{"formula": "hexagonal-diamond Ge(0001) surface", "sg": "No. 194", "case": "16.5 Å slab, dangling bonds saturated with H", "xc": "HSE03", "electron affinity [eV]": 3.83}
{"formula": "AlGaN2(100) surface", "sg": "No. 29", "case": "8.2 Å thick", "xc": "HSE06@PBE", "electron affinity [eV]": 3.27}
{"formula": "InN", "sg": "F-43m", "case": "(110) surface, 10.6 Å film", "xc": "PBE", "electron affinity [eV]": 4.56, "experiment": "InN (P63mc): electron affinity = 5.8 eV (approximate value)"}
{"formula": "In6Te3SeS2", "case": "nanosheet", "xc": "HSE06@PBE", "remark": "doubtful", "electron affinity [eV]": 3.96}
{"formula": "rock-salt MgS(001) surface", "case": "12.9 Å thick", "xc": "SCAN", "electron affinity [eV]": 2.38}
{"formula": "CrPS4", "sg": "C2/m", "case": "sheet, 1 layer", "xc": "rev-vdW-DF2", "electron affinity [eV]": 5.18}
{"formula": "MgScGaO4", "sg": "R3m", "case": "(11-20) surface, 8.2 Å film", "xc": "HSE06", "remark": "doubtful: the cells may differ in a second way, such as a distortion that only some of them made, so their differences needn't come from the stated change", "electron affinity [eV]": 2.13}
{"formula": "Sn3SeTe2(10-10) surface", "sg": "No. 164", "case": "11.3 Å thick", "xc": "HSE06", "remark": "doubtful: the step to a band edge, which was taken from another method's bands, may not hold here", "electron affinity [eV]": 4.19}
{"formula": "double perovskite LiBa2ReO6(110) surface", "case": "5.7 Å thick", "xc": "PBEsol", "electron affinity [eV]": 3.24}
{"formula": "LiAgTa2Te6(010) surface", "sg": "No. 12", "case": "5.5 Å thick", "xc": "PBE", "electron affinity [eV]": 4.34}
{"formula": "ZrSSe", "sg": "No. 156", "case": "nanosheet, number of layers: 2", "xc": "rev-vdW-DF2", "remark": "doubtful", "electron affinity [eV]": 5.37}
{"formula": "low cristobalite (SiO2)", "case": "(001) slab, 8.8 Å thick", "xc": "PBE", "electron affinity [eV]": 4.57, "experiment": "SiO2 (amorphous): electron affinity = 0.9 eV (300 K, approximate)"}
{"formula": "SnSi3(010) surface", "sg": "No. 42", "case": "19.2 Å slab, dangling bonds saturated with H", "xc": "r²SCAN", "electron affinity [eV]": 3.80}
{"formula": "In5P4As(100) surface", "sg": "No. 119", "case": "6.4 Å thick", "xc": "PBE", "electron affinity [eV]": 4.47}
{"formula": "chalcopyrite-type LiPN2(110) surface", "case": "9.7 Å thick", "xc": "HSE06@PBE", "electron affinity [eV]": 2.64}
{"formula": "monoclinic InGaO3", "sg": "C2/m", "case": "(100) surface, 12.7 Å film", "xc": "LDA", "electron affinity [eV]": 5.30}